Simulation summary

## gaseous LiCl, name: lithium chloride
ωB97M-V//ωB97X-D3(BJ) results
adiabatic electron affinity: 0.43 eV

## gaseous V(OMe)4⁻, triplet, anion of: tetramethoxovanadium
B2GP-PLYP-D3(BJ)//ωB97X-D3(BJ) results
remark: the singlet is spin-contaminated, so the true gap is probably about twice this
electronic energy of the singlet relative to the triplet: 0.60 eV

## amorphous In-Ga-Zn oxide (In:Ga:Zn = 1:2:1), In atom (with a share of the trapped electrons; neighbours O at 2.22, 2.23 and 2.45 Å; nearest metal Ga at 2.95 Å; 2.9 Å from the defect) at interstitial H (charge -1; as a hydroxyl; nearest metals Ga at 2.3 Å, In at 2.5 Å, Ga at 2.6 Å, In at 2.8 Å and Ga at 2.9 Å)
LAK ΔSCF on r2SCAN geometries results
remark: not checked against measurements; a learned potential made the glass; it may ionize in a larger cell; metals trap two of the electrons, and in HSE06 such forms are almost never as stable as charge +1; includes a lasting rearrangement of the glass; without the cell's charged background, about 0.2 eV higher per unit of positive charge
core-level In 3d binding-energy shift (relative to its element's mean in the defect-free film): -0.90 eV

## Si(OH)3-SnH3 + CH3C(O)OOH reaction in water (Si-Sn bond oxidation, cluster model of SiGeSn), 3 additional explicit water molecules, 1 M etchant, stepwise oxidation
PBE0-D3(BJ)/SMD//B3LYP-D4 results
remark: this method missed its lab check
Gibbs energy of the product complex relative to the separated reactants (25 °C): -444.9 kJ/mol

## isolated neutral F–Hg atom pair, lowest-lying state found, rV(r)/(Z_1Z_2) in atomic units
scalar-relativistic r2SCAN results
remark: not checked against measurements
screening function (0.6 Å apart): 0.0353
screening function (0.7 Å apart): 0.0239
screening function (0.8 Å apart): 0.0164
screening function (0.9 Å apart): 0.0114
screening function (1 Å apart): 0.00785
screening function (1.1 Å apart): 0.00533

## bare Cu(111), reaction [C2H3O2]* + Hf(MeCp)2Me(OMe) → Me* + [C2H3O2]Hf(MeCp)2(OMe)* (Hf(MeCp)2Me(OMe) = methoxo(methyl)bis(methylcyclopentadienyl)hafnium) at a full inhibitor layer of acetic acid (bound by AcOH → C2H3O2* + ½ H2; 6.7 per nm²), 1.48 nm² cell, gas at 10 Pa
transition-state theory on r2SCAN+rVV10 results
remark: not checked against measurements; a higher saddle may lie on the way; an unconfirmed saddle; with estimated vibrations
Arrhenius activation energy of the reaction from the adsorbed state (250 °C): 2.43 eV
log10 of the prefactor of the reaction from the adsorbed state in s⁻¹ (250 °C): 11.6
log10 of the rate constant of the reaction from the adsorbed state in s⁻¹ (250 °C): -11.9
log10 of the reaction probability per collision (250 °C): -26.0

## the reaction W(cyclo[CCHCHCHCHCH])(C6H6)* → W(C6H6)* + cyclo[CCHCHCHCHCH]* on Si-terminated tetragonal WSi2(112)
harmonic transition-state theory on RPBE//rev-vdW-DF2 results
log10 of the forward rate constant in s⁻¹ (200 °C): 12.1
log10 of the forward rate constant in s⁻¹ (300 °C): 12.3
log10 of the forward rate constant in s⁻¹ (400 °C): 12.4
log10 of the backward rate constant in s⁻¹ (300 °C, per site at unit coverages): -4.9

## Ge-doped wurtzite AlN with Ge on 18.8% of cation sites and charge-compensating vacancies on 6.25% of cation sites, zero pressure, one Al36Ge9N48 SQS
LDA results
remark: not checked against measurements
lattice constant a: 3.099 Å
lattice constant c: 4.973 Å

## F⁻ attack on a Si(OH)3-OSiH3 cluster representing SiO2 with Si–O bond rupture in aqueous medium, no further explicit waters, etchant at 1 mol/L, associative path
ωB97M-V/C-PCM//B3LYP-D4 results
remark: this method missed its lab check; the change with temperature is unreliable; with so few waters the separated reactants lie too high, so the etchant seems too reactive
log10 of the Eyring rate per bond in s⁻¹ (80 °C, 1 mol/L of etchant): 6.9

## SiGe (F-43m) with 6.25% of the Ge atoms replaced by P (1.5×10²¹ cm⁻³), chemically ordered alloy, periodic neutral impurities, r2SCAN lattice of the undoped host, spin-orbit coupling neglected
LAK on r2SCAN geometries results
remark: not checked against measurements
energy of the conduction valley at L relative to the band edge (undoped host): 0.450 eV
change on doping in the energy of the conduction valley at L relative to the band edge: -0.028 eV

## an isolated pair of neutral Ca and Pd atoms, lowest electronic state found, relative to the separate atoms
scalar-relativistic Hartree-Fock results
remark: not checked against measurements
interaction energy (0.25 Å apart): 9583.6 eV
interaction energy (0.3 Å apart): 6403.3 eV
interaction energy (0.35 Å apart): 4321.4 eV
interaction energy (0.4 Å apart): 3017.0 eV
interaction energy (0.45 Å apart): 2178.8 eV
interaction energy (0.5 Å apart): 1612.0 eV

## H-terminated Si(110) (one H per surface Si atom), etch step (*Si)(*SiH)2SiH + HBr(g) → (*Si)(*SiH)SiHBr + *SiH2 (HBr breaking the Si-Si chain bond), 1.25 nm² slab model
r2SCAN+rVV10 results
Si-Br distance at the transition state (a bond that the reaction forms): 2.82 Å
Si-H distance at the transition state (a bond that the reaction forms): 1.67 Å
Br-H distance at the transition state (a bond that the reaction breaks): 2.14 Å
Si-Si distance at the transition state (a bond that the reaction breaks): 2.82 Å
lower bound on the transition state's imaginary frequency: 398 cm-1